{"compound": "ErLuNi", "space_group": "Pnma", "method": "r²SCAN", "formation energy [eV per atom]": -0.3}
{"compound": "CaCdO2", "space_group": "Fd-3m", "method": "HSE06", "formation energy [eV per atom]": -2.0}